Computed values

compound, case, functional, remark, result
reaction BCl₃(g) + Si₂Cl₆(g) → BCl₂SiCl₃(g) + SiCl₄(g), -, CCSD(T)//ωB97X-D3(BJ), not checked against measurements, molar reaction enthalpy ΔrH at T = 298 K -4.8 kJ mol⁻¹
the gas-phase reaction Al(CH3CH(CH3)O)(CH3)2 + cyclo[NHSiH2NHSiH2] → Al(NHSiH2NHSiH2OCH(CH3)2)(CH3)2, second reactant: a molecular model of a silazane ring of two Si; surface modeled: silicon nitride, ωB97M-V//ωB97X-D3(BJ), "not checked against measurements; the new group bends back onto the metal, which a surface may not allow; a structure keeps a stray imaginary mode; the bond is only partly broken in the product", molar reaction enthalpy ΔrH at T = 298 K -172.7 kJ mol⁻¹; molar Gibbs energy change on reaction at 100 °C and a pressure of 1 bar -97.3 kJ mol⁻¹; molar Gibbs energy change on reaction at 200 °C and a pressure of 1 bar -77.6 kJ mol⁻¹; molar Gibbs energy change on reaction at 300 °C and a pressure of 1 bar -58.1 kJ mol⁻¹; molar Gibbs energy change on reaction at 400 °C and a pressure of 1 bar -38.9 kJ mol⁻¹
formation of Hf(SiH₂Cl)Cl₃ from HfCl₄ and SiH₂ via gas-phase insertion, -, r2SCAN-D4//ωB97X-D3(BJ), the same calculation in ωB97M-V missed its lab check on transition metals' reaction enthalpies; the bond is only partly broken in the product, molar reaction enthalpy ΔrH at T = 298 K -141.6 kJ mol⁻¹
gas-phase reaction NH3 → NH2 + H, -, PBE0-D3(BJ), not checked against measurements, "enthalpy change for the reaction at 298 K 435.4 kJ mol⁻¹; ΔS_reaction (T = 298 K, P = 1 bar) 117 J/(mol K)"